DFT results

When Ca2MgIn2 (C2/m) is calculated with DFT (r2SCAN), the unscreened free-electron (Drude) plasma energy is 3.51 eV, the minimum Drude plasma frequency over polarization directions is 2.89 eV, the lowest bulk plasmon energy is 10.80 eV, the −Re(ε)/Im(ε) at a wavelength of 633 nm is 0.65, the solar absorptance of an opaque sample is 38 % and the T_lum (film thickness 10 nm) is 34 %.
We ran DFT (r2SCAN) on TiNi3Zn2 (P4/mmm) and found that its unscreened free-electron (Drude) plasma energy is 4.57 eV, its minimum Drude plasma frequency over polarization directions is 4.34 eV, its lowest bulk plasmon energy is 13.20 eV, its −Re(ε)/Im(ε) at a wavelength of 633 nm is 0.32, its solar absorptance of an opaque sample is 39 % and its T_lum (film thickness 10 nm) is 28 %.